{"compound": "F–Si(100)(2×1) with one Si–F bond per dimer atom", "system": "Zr atom (bonded to 4 N, and to F of the surface) of intact adsorbed Zr(NMe2)4, adsorbate coverage of 0.85 per nm²", "method": "r²SCAN+rVV10", "remark": "at best metastable, as a reacted form is lower", "length of the shortest zirconium–nitrogen bond [Å]": 2.00, "largest bonded Zr–N distance [Å]": 2.42, "zirconium–fluorine bond distance to the surface [Å]": 2.27, "z coordinate relative to the highest non-hydrogen atom of the slab without adsorbate [Å]": 2.1}